Computed values

[rev-vdW-DF2//r2SCAN+rVV10] hydroxylated monoclinic HfO2(-111), with 2.3 terminal OH and 2.3 bridging OH per nm², after replacing 3.1 OH per nm² by Cl, reaction OH(surface) + 1/2 Cl2(g) → Cl(surface) + 1/2 O2(g) + 1/2 H2(g), 1.31 nm² cell (remark: not checked against measurements): mean energy of reaction for building up this coverage from zero = 1.21 eV